Simulation summary

| crystal | symmetry | theory | conduction-band effective mass [mₑ] |
|---|---|---|---|
| Np2ONS | #156 | r2SCAN | 12.00 |
| TiZnK2Se4 | #82 | r2SCAN+rVV10 | 1.00 |